Formula  System  Theory  Remark  Result
reaction Ru(cyclo[CH2CHCHCHCHCH])(C6H6)* → Ru(C6H6)* + cyclo[CH2CHCHCHCHCH]* on Ru/Si-terminated CsCl-type RuSi(110)  -  harmonic transition-state theory on r²SCAN+rVV10//rev-vdW-DF2  the same calculation in rev-vdW-DF2 missed its lab check on barriers  log10 of the forward rate constant in s⁻¹ (200 °C) 3.1; log10 of the forward rate constant in s⁻¹ (300 °C) 5.1; log10 of the forward rate constant in s⁻¹ (400 °C) 6.5; log10 of the backward rate constant in s⁻¹ (300 °C, per site at unit coverages) -8.2
reaction Al(C2H5)(hfac)* → Al(hfac)* + C2H5* on Al-terminated θ-CuAl2(001)  hfac: hexafluoroacetylacetonate  harmonic transition-state theory on rev-vdW-DF2  this method missed its lab check on barriers  log10 of the forward rate constant in s⁻¹ (200 °C) 0.7; log10 of the forward rate constant in s⁻¹ (300 °C) 2.8; log10 of the forward rate constant in s⁻¹ (400 °C) 4.3; log10 of the backward rate constant in s⁻¹ (300 °C, per site at unit coverages) 9.6
dissociation of adsorbed HCHO into adsorbed CH$_{2}$ and O on Ir(211)  -  harmonic transition-state theory on RPBE//rev-vdW-DF2  -  log10 of the forward rate constant in s⁻¹ (200 °C) 4.2; log10 of the forward rate constant in s⁻¹ (300 °C) 5.8; log10 of the forward rate constant in s⁻¹ (400 °C) 7.0; log10 of the backward rate constant in s⁻¹ (300 °C, per site at unit coverages) -0.5; log10 of the reaction probability per collision from the gas (300 °C) -1.3
surface reaction CCHCCHO_ads → CCHO_ads + CHC_ads over Mo(321)  -  harmonic transition-state theory on RPBE//rev-vdW-DF2  -  log10 of the forward rate constant in s⁻¹ (200 °C) 6.1; log10 of the forward rate constant in s⁻¹ (300 °C) 7.3; log10 of the forward rate constant in s⁻¹ (400 °C) 8.2; log10 of the backward rate constant in s⁻¹ (300 °C, per site at unit coverages) 1.7
the reaction CH3CH* → CH3* + CH* on Si-terminated tetragonal WSi2(112)  -  harmonic transition-state theory on RPBE//rev-vdW-DF2  the surface itself rearranges  log10 of the forward rate constant in s⁻¹ (200 °C) -6.1; log10 of the forward rate constant in s⁻¹ (300 °C) -2.7; log10 of the forward rate constant in s⁻¹ (400 °C) -0.3; log10 of the backward rate constant in s⁻¹ (300 °C, per site at unit coverages) -10.9
reaction Ru(tmm)* → Ru(CH2C(CH)CH2)* + H* on Ru(0001) precovered with 11.8 O per nm²  1.02 nm² cell, tmm: trimethylenemethane  harmonic transition-state theory on r²SCAN+rVV10//rev-vdW-DF2  the same calculation in rev-vdW-DF2 missed its lab check on clean surfaces' barriers; the layer rearranges into a higher form than its reference, and a lower one may exist  log10 of the forward rate constant in s⁻¹ (200 °C) -4.4; log10 of the forward rate constant in s⁻¹ (300 °C) -1.4; log10 of the forward rate constant in s⁻¹ (400 °C) 0.6; log10 of the backward rate constant in s⁻¹ (300 °C, per site at unit coverages) 6.2
reaction RhCp(CO)2* + O* → RhCp(CO)* + CO2* on Rh(111) precovered with 10.2 O per nm²  A = 1.57 nm²  harmonic transition-state theory on rev-vdW-DF2  this method missed its lab check on clean surfaces' barriers; may be too fast, as any rise to the separated fragments isn't counted  log10 of the forward rate constant in s⁻¹ (200 °C, per site at unit coverages) 0.8; log10 of the forward rate constant in s⁻¹ (300 °C, per site at unit coverages) 3.0; log10 of the forward rate constant in s⁻¹ (400 °C, per site at unit coverages) 4.5
dissociation of adsorbed B2 into 2 adsorbed B atoms on Al/Co-terminated CoAl(110)  -  harmonic transition-state theory on RPBE//rev-vdW-DF2  the surface itself rearranges; the saddle has no imaginary mode on a rigid slab  log10 of the forward rate constant in s⁻¹ (200 °C) 13.0; log10 of the forward rate constant in s⁻¹ (300 °C) 13.1; log10 of the forward rate constant in s⁻¹ (400 °C) 13.1